DFT results

Q: What does PBEsol+DMFT give for CoSnZr (P-62m)?
A: The max. long-lived d moment (PM state) is 0.217 μB, the highest instantaneous on-site magnetic moment of the d electrons is 1.448 μB and the mass enhancement factor is 1.335.

Task: estimate the PBEsol+DMFT result for Cr7Ga (I4/mmm).
Answer: max. long-lived d moment (PM state) 0.321 μB, highest instantaneous on-site magnetic moment of the d electrons 2.022 μB and mass enhancement factor 1.336

Q: What does PBEsol+DMFT give for CdMoTa2 (P4/mmm)?
A: The max. long-lived d moment (PM state) is 0.057 μB, the highest instantaneous on-site magnetic moment of the d electrons is 1.658 μB and the mass enhancement factor is 1.016.

Task: estimate the PBEsol+DMFT result for Ta2VO6 (P42/mnm) (+1% biaxial strain in the (001) plane) (remark: not the ground state).
Answer: max. long-lived d moment (PM state) 2.894 μB and highest instantaneous on-site magnetic moment of the d electrons 2.994 μB

Task: estimate the PBEsol+DMFT result for N5TiZr4 (R-3m).
Answer: max. long-lived d moment (PM state) 0.094 μB, highest instantaneous on-site magnetic moment of the d electrons 1.411 μB and mass enhancement factor 1.054

Q: What does PBEsol+DMFT give for IrNi3 (C2/m)?
A: The max. long-lived d moment (PM state) is 0.242 μB, the highest instantaneous on-site magnetic moment of the d electrons is 1.054 μB and the mass enhancement factor is 1.659.

Task: estimate the PBEsol+DMFT result for CaCu2O3 (Pmmn).
Answer: max. long-lived d moment (PM state) 0.820 μB and highest instantaneous on-site magnetic moment of the d electrons 0.929 μB

Task: estimate the PBEsol+DMFT result for OsV2 (P-3m1).
Answer: max. long-lived d moment (PM state) 0.120 μB, highest instantaneous on-site magnetic moment of the d electrons 1.825 μB and mass enhancement factor 1.196

Task: estimate the PBEsol+DMFT result for Fe3OsTa4 (P4/mmm).
Answer: max. long-lived d moment (PM state) 1.289 μB, highest instantaneous on-site magnetic moment of the d electrons 2.026 μB and mass enhancement factor 2.919

Task: estimate the PBEsol+DMFT result for CrN5VW3 (R3m) (keeping the Nb3VCrN5 lattice).
Answer: max. long-lived d moment (PM state) 0.450 μB, highest instantaneous on-site magnetic moment of the d electrons 1.811 μB and mass enhancement factor 1.262

Q: What does PBEsol+DMFT give for CoGa4Sc5 (P4/mmm) (ε_biax = -1% in the (001) plane)?
A: The max. long-lived d moment (PM state) is 0.478 μB, the highest instantaneous on-site magnetic moment of the d electrons is 1.495 μB and the mass enhancement factor is 1.306.

Task: estimate the PBEsol+DMFT result for CoTa7 (Im-3m).
Answer: max. long-lived d moment (PM state) 0.306 μB, highest instantaneous on-site magnetic moment of the d electrons 1.546 μB and mass enhancement factor 1.101

Task: estimate the PBEsol+DMFT result for Rb3RhO4 (I4/mmm) (-3% uniaxial strain along [100]) (remark: doubtful: the differences between the cells may be largely numerical noise or rounding).
Answer: max. long-lived d moment (PM state) 0.566 μB

Q: What does PBEsol+DMFT give for Br4Cl2K2Nb (C2/m) (under 1.5 GPa)?
A: The max. long-lived d moment (PM state) is 0.922 μB and the highest instantaneous on-site magnetic moment of the d electrons is 1.656 μB.

Task: estimate the PBEsol+DMFT result for LiScRhSb (F-43m).
Answer: max. long-lived d moment (PM state) 0.025 μB and highest instantaneous on-site magnetic moment of the d electrons 1.125 μB

Task: estimate the PBEsol+DMFT result for AlF6Ni (R-3).
Answer: max. long-lived d moment (PM state) 2.818 μB and highest instantaneous on-site magnetic moment of the d electrons 2.846 μB